Calculated properties

## Ge at the coincidence interface of Mo(110) with Si-terminated 3C-SiC(111), one solute atom per 0.84 nm², matched at 6:5 surface cells, rotated by 19.5°, SiC strained by 2.3% and 0.2%
RPBE results
remark: the same calculation in r2SCAN missed its lab check; an idealized interface, with no sites tried inside the SiC; includes a transfer of charge that parted faces wouldn't have
Rice-Wang embrittlement energy per solute atom, signed negative for embrittlers and positive for cohesion enhancers, solute ending up on the SiC fracture surface: -1.15 eV

## elementary step Al(C2H5)3* → Al(C2H5)2* + C2H5* on Al3Sc(111) (Al/Sc termination) precovered with 2.5 Cp per nm², surface cell area 2.03 nm²
RPBE//rev-vdW-DF2 results
remark: the surface itself rearranges; the reactant is unbound in this method, so this means little
energy barrier for the surface reaction from the adsorbed initial state: 0.57 eV

## the aqueous equilibrium [Al(C2H4NO2)(H2O)4]²⁺ + C2H4NO2⁻ ⇌ [Al(C2H4NO2)2(H2O)2]⁺ + 2 H2O, ligand, in any protonation state: glycinate
DLPNO-CCSD(T)/CBS//B3LYP-D4 plus ωB97M-V/SMD solvation with no outer waters results
remark: the same calculation in ωB97M-V/SMD missed its lab check; the method's mean absolute error on like measurements is 9.5 log units
log stability constant (log₁₀ K) at 25 °C: 17.9

## HfO2 (Pca21), Sr_{Hf}, charge -1, spin 1/2, about C1 symmetry, nucleus: O with 1 O at 2.07 Å and 4 Hf at 2.18 to 2.32 Å, 2.07 Å from the atom with the most spin
DD-PBE0 on HSE06 geometries results
remark: this charge is never the stable one; the electron may be partly the host's own
isotropic ¹⁷O HFCC: -71.9 MHz
¹⁷O anisotropic HFCC A_aniso (A∥ = A_iso + 2A_aniso): -58.8 MHz
eQV_zz/h at the ¹⁷O nucleus: -5.50 MHz
∫(ρ↑ − ρ↓) dV over the atom's Voronoi cell: 0.356 electrons